DFT results

With DFT (r2SCAN), we obtain for Ag2GaBSe4 (space group #82) (remark: signs depend on the cell's orientation) a piezoelectric tensor component e14 of 0.46 C/m², a piezoelectric tensor component e15 of -0.03 C/m², a piezoelectric tensor component e31 of -0.08 C/m² and a piezoelectric tensor component e36 of -0.07 C/m².
Calculations on CuMgInTe3 (space group Cm) with r²SCAN+rVV10 and r²SCAN (remark: signs depend on the cell's orientation) yield a piezoelectric tensor component e11 of 0.04 C/m², a piezoelectric tensor component e12 of -0.06 C/m², a piezoelectric tensor component e13 of -0.01 C/m², a piezoelectric tensor component e15 of 0.00 C/m², a piezoelectric tensor component e24 of 0.06 C/m² and a piezoelectric tensor component e26 of -0.05 C/m².
Calculations on Na(CH4ON2)Cl·H2O (space group C2) with r²SCAN+rVV10 and r²SCAN (remark: signs depend on the cell's orientation) yield a piezoelectric tensor component e34 of 0.02 C/m² and a piezoelectric tensor component e36 of 0.04 C/m².
With r²SCAN+rVV10 and r²SCAN, we obtain for CsC4O3SF9 (space group P21) (remark: signs depend on the cell's orientation) a piezoelectric tensor component e34 of 0.01 C/m² and a piezoelectric tensor component e36 of 0.02 C/m².
Calculations on Mn2ZrF8 (space group I-4) with r²SCAN+U and HSE06 (remark: signs depend on the cell's orientation) yield a piezoelectric tensor component e14 of -0.09 C/m², a piezoelectric tensor component e15 of 0.05 C/m², a piezoelectric tensor component e31 of 0.00 C/m² and a piezoelectric tensor component e36 of 0.80 C/m².
Calculations on Cd2SnSiAs4 (space group #82) with r²SCAN+rVV10 and r²SCAN (remark: signs depend on the cell's orientation) yield a piezoelectric tensor component e14 of 0.14 C/m², a piezoelectric tensor component e15 of -0.01 C/m², a piezoelectric tensor component e31 of -0.04 C/m² and a piezoelectric tensor component e36 of -0.06 C/m².
Calculations on Na3Ca3AlSb4 (space group #186) with r²SCAN+rVV10 and r²SCAN (remark: signs depend on the cell's orientation) yield a piezoelectric tensor component e15 of 0.02 C/m², a piezoelectric tensor component e31 of 0.26 C/m² and a piezoelectric tensor component e33 of -0.59 C/m².
Calculations on Zn3P2S8 (space group #118) with DFT (r2SCAN) (remark: signs depend on the cell's orientation) yield a piezoelectric tensor component e15 of 0.00 C/m² and a piezoelectric tensor component e31 of 0.00 C/m².